DFT results

crystal  system  functional  remark  result
C$_{2}$H$_{4}$ on pristine cubic (bixbyite) Y$_{2}$O$_{3}$(111)  molecularly adsorbed at 0.52 per nm²  ωB97M-V//r²SCAN+rVV10  -  E$_{ads}$ (negative for stable adsorption) -0.63 eV
AlH3(N(CH3)3) adsorbed on Al/Ni-terminated NiAl(110) precovered with 3.0 (EtCp) per nm²  slab area 1.64 × 10⁻¹⁴ cm² per cell  RPBE//rev-vdW-DF2  the same calculation in rev-vdW-DF2 missed its lab check on clean surfaces  adsorption energy (negative values indicate binding) -0.05 eV
CH$_{3}$ on I-precovered Mo(110) (6.2 I/nm²)  slab area 1.12 × 10⁻¹⁴ cm² per cell  r²SCAN+rVV10//rev-vdW-DF2  the same calculation in rev-vdW-DF2 missed its lab check on clean surfaces  adsorption energy (negative values indicate binding) -1.88 eV; adsorption energy difference from the bare surface (positive if weaker) 0.77 eV
adsorbed C$_{2}$H$_{4}$ on Ir(100)  -  r²SCAN+rVV10//rev-vdW-DF2  the same calculation in rev-vdW-DF2 missed its lab check  adsorption energy (negative values indicate binding) -1.92 eV; ΔE$_{f}$ [CH$_{4}$(g)/H$_{2}$(g) reference] 0.70 eV
AlMe2(OiPr) adsorbed on Si(111), with one Cl on each top Si atom  molecularly adsorbed at 0.87 per nm²  RPBE-D3//r²SCAN+rVV10  not checked against measurements; counts from the monomer, though the vapour can be largely dimers; at best metastable, as a reacted form is lower in r2SCAN+rVV10  E$_{ads}$ (negative for stable adsorption) -0.43 eV
Al(N(CH$_{3}$)$_{2}$)2Cl* on Al-terminated Ni$_{2}$Al$_{3}$(10-11)  -  r²SCAN+rVV10//rev-vdW-DF2  the same calculation in rev-vdW-DF2 missed its lab check  adsorption energy (negative values indicate binding) -3.58 eV; formation energy relative to Al(s), CH$_{4}$(g), NH$_{3}$(g), HCl(g) and H$_{2}$(g) -0.94 eV
RhF4 adsorbed on Si-terminated MnP-type RhSi(011) (axes b < a < c) precovered with 7.6 F per nm²  1.58 nm² cell  RPBE//rev-vdW-DF2  the same calculation in rev-vdW-DF2 missed its lab check on clean surfaces; the surface itself rearranges; an adsorbed state may be short-lived; the search may have missed a lower arrangement of the layer  adsorption energy (negative values indicate binding) -3.23 eV; adsorption energy difference from the bare surface (positive if weaker) 1.34 eV
acetic acid adsorbed on 4H-SiC(000-1), with one H on each top C atom  molecularly adsorbed at 1.02 per nm²  rev-vdW-DF2//r²SCAN+rVV10  not checked against measurements  E$_{ads}$ (negative for stable adsorption) -0.26 eV